- Ta₃W₅C₃N₅ [Pm], Va_N⁰ (site 3 of 5), 32-atom cell, from the pure elements: HSE (remark: doubtful: it includes the strain energy of another functional's geometry) ΔEf 1.51 eV
- Co₃Ga, (100)-oriented film, about 7 Å thick, with In for the outermost Ga: HSE (remark: doubtful: the cells may be in different spin or electronic states, so their differences needn't come from the stated change) workfunction 4.22 eV
- CuPN2 [I-42d], Bi substituting for P, 1 in 8: HSE substitution energy 6.53 eV
- V₂MoCr [Fm3̄m]: HSE DOS near EF (about ±0.2 eV) 0.645 states/eV per atom, average band velocity magnitude at EF 6.419 10⁵ m/s
- Ta2Re2W3 [Cm]: HISS+SOC calculated electronic band gap 0.00 eV
- IrCo₁₄Ni [P4/mmm], Va_Co⁰ (site 5 of 5), 32-atom cell, from the pure elements: MACE-MPA-0 (machine-learned potential) ΔEf 1.75 eV
- Ca2Pt2In [C2/c], (100) surface, 14.5 Å film: r²SCAN avg. NN distance rNN 2.770 Å, slab thickness between the outermost nuclei 12.88 Å, minimum nearest-neighbour distance 2.618 Å
- VSnS₃Te [P3m1]: r2SCAN+D3(BJ) DOS near EF (about ±0.4 eV) 0.332 states/eV per atom, degree of spin polarisation around EF 73.93 %, max. atomic spin moment ms 1.433 Bohr magnetons
- Hf₂ZrTiSe₈ [C2/m], 2D sheet, 1 layer: r2SCAN+D3(BJ) ΔEf -1.39 eV per atom
- CsSnSb [C2/m]: PET-MAD-S 1.6 (machine-learned potential) mean atomic volume 42.6 A^3/atom
- AgHgPS4 [Pc], Sb substituting for S (site 1 of 4), 1 in 16: GGA-PBEsol total spin moment ms of the cell 1 Bohr magnetons, max. atomic spin moment ms 0.226 Bohr magnetons
- Rb₂ScSbTe₄ [P2/m]: GGA-PBEsol calculated electronic band gap 1.17 eV